TiTa2 (P42/mnm), (110) surface; r2SCAN meta-GGA; γ_surf: 2.4 J m⁻²